Calculated properties

PBEsol run on Ge2BiSbTe5 in Cm, #8 finished: minimum interatomic distance = 2.747 Å